Computed values

ordinary-density a-SiO2 constructed with a bond-switching algorithm, one triplet O2 molecule, diffusion bottleneck in a single cell, Si10O10 ring, centred 2.62 Å from the closest atom of the pristine glass, closest O···O contact 2.64 Å by r2SCAN on r2SCAN+rVV10 geometries (remark: the same calculation in r2SCAN+rVV10 missed its lab check on average over such films; the glass is a bond-switching model; the search can miss sites where the gas takes an electron or reacts) -> barrier to permeation (highest point of the easiest path through the glass, relative to the free gas) 0.33 eV, barrier to diffusion (highest point of the easiest path through the glass, relative to the lowest site) 0.43 eV
hydrogenated amorphous silicon nitride (SiN:H) with 20% H (modelled as Si44N62H26), one CH4 molecule, at one cell's bottleneck, in a ring of 6 Si and 6 N atoms, centred 1.77 Å from the nearest atom of the undisturbed glass, closest contact H to H 1.62 Å by PBE0-D3(BJ) on r2SCAN+rVV10 geometries (remark: not checked against measurements; the glass is a bond-switching model) -> barrier to permeation (highest point of the easiest path through the glass, relative to the free gas) 3.45 eV, barrier to diffusion (highest point of the easiest path through the glass, relative to the lowest site) 3.18 eV
amorphous Si4O5N2, one He atom by r2SCAN+rVV10 (remark: not checked against measurements; a learned potential made the glass) -> barrier to permeation (highest point of the easiest path through the glass, relative to the free gas, median over 5 cells) 0.37 eV, barrier to permeation with zero-point energy (highest point of the easiest path through the glass, relative to the free gas, median over 5 cells) 0.42 eV, barrier to diffusion (highest point of the easiest path through the glass, relative to the lowest site, median over 5 cells) 0.41 eV, barrier to diffusion with zero-point energy (highest point of the easiest path through the glass, relative to the lowest site, median over 5 cells) 0.45 eV
Si27C18O45H54 model of porous organosilicate glass (SiCOH) with two methyls for every three silicon atoms, one Ar atom, at the bottleneck of one simulation cell, centered 2.94 Å from the nearest atom of the unperturbed glass, shortest guest–host contact Ar···H 2.98 Å by r2SCAN on r2SCAN+rVV10 geometries (remark: not checked against measurements; the glass is a bond-switching model) -> barrier to permeation (highest point of the easiest path through the glass, relative to the free gas) -0.03 eV, barrier to diffusion (highest point of the easiest path through the glass, relative to the lowest site) 0.03 eV
hydrogenated amorphous silicon carbonitride (a-SiCN:H, 21 at.% H, Si46N32C26H28 cell), one H2 molecule by rev-vdW-DF2 on r2SCAN+rVV10 geometries (remark: not checked against measurements; the glass is a bond-switching model; for the intact gas, which may also react with the glass) -> barrier to permeation (highest point of the easiest path through the glass, relative to the free gas, median over 5 cells) 0.93 eV, barrier to diffusion (highest point of the easiest path through the glass, relative to the lowest site, median over 5 cells) 1.04 eV
hydrogenated amorphous carbon (a-C:H) with 36% H (modelled as C96H54), one CH4 molecule, at one cell's bottleneck, centred 1.52 Å from the nearest atom of the undisturbed glass, closest contact H to H 1.38 Å by r2SCAN+rVV10 (remark: not checked against measurements; the glass is a bond-switching model) -> barrier to permeation (highest point of the easiest path through the glass, relative to the free gas) 3.68 eV, barrier to diffusion (highest point of the easiest path through the glass, relative to the lowest site) 4.07 eV, zero-point correction to the barrier to permeation 0.22 eV
B- and P-doped silica glass with B:P:Si = 3:2:14 (simulated as Si28B6P4O75), one HF molecule by rev-vdW-DF2 on r2SCAN+rVV10 geometries (remark: not checked against measurements; the glass is a bond-switching model; for the intact gas, which may also react with the glass) -> barrier to permeation (highest point of the easiest path through the glass, relative to the free gas, median over 5 cells) -0.02 eV, barrier to diffusion (highest point of the easiest path through the glass, relative to the lowest site, median over 5 cells) 0.73 eV
a-SiOCN (11 at.% H, Si40O40N18C10H14 supercell), one NO molecule, at one cell's bottleneck, in a ring of 10 Si, 2 C, 2 N and 6 O atoms, centred 2.16 Å from the nearest atom of the undisturbed glass, closest contact N to O 2.30 Å by r2SCAN on r2SCAN+rVV10 geometries (remark: not checked against measurements; the glass is a bond-switching model; the search can miss sites where the gas takes an electron or reacts) -> barrier to permeation (highest point of the easiest path through the glass, relative to the free gas) 0.66 eV, barrier to diffusion (highest point of the easiest path through the glass, relative to the lowest site) 0.81 eV
phosphosilicate glass (PSG) with P:Si = 1:8 (Si32P4O74 model), one CO molecule by r2SCAN+rVV10 (remark: not checked against measurements; the glass is a bond-switching model; in some cells what the saddle joins is unconfirmed, or the top is approximate, as no saddle converged) -> barrier to permeation (highest point of the easiest path through the glass, relative to the free gas, median over 5 cells) 0.71 eV, barrier to permeation with zero-point energy (highest point of the easiest path through the glass, relative to the free gas, median over 5 cells) 0.76 eV, barrier to diffusion (highest point of the easiest path through the glass, relative to the lowest site, median over 5 cells) 1.04 eV, barrier to diffusion with zero-point energy (highest point of the easiest path through the glass, relative to the lowest site, median over 5 cells) 1.07 eV